Simulation summary

Compound & System & Functional & Remark & Result \\
\hline
indium gallium oxide (amorphous, 1 In per 5 Ga) & O atom (bonded to 1 In and 2 Ga; to 2 In and 2 Ga without the defect; 2.01 Å from the defect) at interstitial H (charge -1; as a hydroxyl; nearest metals Ga at 2.5 Å, In at 2.5 Å, Ga at 2.5 Å, Ga at 2.8 Å and In at 2.9 Å) & HSE06 on r²SCAN geometries & such values missed their lab check; a learned potential made the glass; metals trap two of the electrons, and in HSE06 such forms are almost never as stable as charge +1 & nuclear quadrupole coupling constant C_Q of ¹⁷O 5.30 MHz \\
amorphous InGaZnO4 & O atom (bonded to 1 Ga and 3 Zn; 1.80 Å from the defect) at interstitial H (charge -1; as a hydroxyl; nearest metals Zn at 2.3 Å, Ga at 2.4 Å, Zn at 2.6 Å, Ga at 2.7 Å and Zn at 2.7 Å) & r2SCAN meta-GGA & such values missed their lab check; a learned potential made the glass; the structure isn't a minimum in HSE06; it may ionize in a larger cell; metals trap two of the electrons, and in HSE06 such forms are almost never as stable as charge +1; includes a lasting rearrangement of the glass & nuclear quadrupole coupling constant C_Q of ¹⁷O -1.47 MHz; asymmetry parameter of the nuclear quadrupole interaction 0.45 \\
gallium zinc oxide (amorphous, 1 Ga per 2 Zn) & O atom (bonded to 1 Ga and 3 Zn at 1.84 to 2.12 Å), quenched structure 2, no defects & LAK on r²SCAN geometries & such values missed their lab check; a learned potential made the glass & nuclear quadrupole coupling constant C_Q of ¹⁷O -4.13 MHz \\
indium zinc oxide (amorphous, 1 In per 2 Zn) & O atom (bonded to 2 In and 1 Zn at 1.97 to 2.16 Å), quenched structure 1, no defects & r²SCAN with semicore states & such values missed their lab check; a learned potential made the glass & nuclear quadrupole coupling constant C_Q of ¹⁷O 2.63 MHz \\
a-InGaZnO (In:Ga:Zn = 3:1:1) & O atom (bonded to 2 In, 1 Ga and 1 Zn; 3.53 Å from the defect) at an O vacancy (charge 0; the missing O was bonded to 3 In; nearest metals In at 1.7 Å, In at 2.0 Å, In at 2.6 Å, Zn at 3.3 Å and In at 3.6 Å) & r2SCAN meta-GGA & such values missed their lab check; a learned potential made the glass & nuclear quadrupole coupling constant C_Q of ¹⁷O 2.79 MHz; asymmetry parameter of the nuclear quadrupole interaction 0.41 \\
a-InGaZnO (In:Ga:Zn = 1:3:2) & O atom (bonded to 1 In, 2 Ga and 1 Zn; 2.93 Å from the defect) at an O vacancy (charge 0; the missing O was bonded to 1 In, 1 Ga and 1 Zn; nearest metals Ga at 1.4 Å, Zn at 1.6 Å, In at 2.4 Å, Ga at 3.1 Å and In at 3.4 Å) & r2SCAN meta-GGA & such values missed their lab check; a learned potential made the glass & nuclear quadrupole coupling constant C_Q of ¹⁷O 3.11 MHz; asymmetry parameter of the nuclear quadrupole interaction 0.69 \\
amorphous In-Ga-Zn oxide (In:Ga:Zn = 2:1:2) & O atom (bonded to 1 In and 3 Zn at 1.99 to 2.20 Å), defect-free, quenched sample 1 & LAK on r²SCAN geometries & such values missed their lab check; a learned potential made the glass & nuclear quadrupole coupling constant C_Q of ¹⁷O -1.38 MHz \\
a-Ga$_{2}$O$_{3}$ & O atom (bonded to 3 Ga; 2.46 Å from the defect) at interstitial H (charge -1; as H on metal; nearest metals Ga at 1.6 Å, Ga at 2.5 Å, Ga at 2.6 Å, Ga at 2.8 Å and Ga at 3.7 Å) & HSE06 on r²SCAN geometries & such values missed their lab check; a learned potential made the glass; usually not the lowest form at this charge; includes a lasting rearrangement of the glass & nuclear quadrupole coupling constant C_Q of ¹⁷O 5.25 MHz \\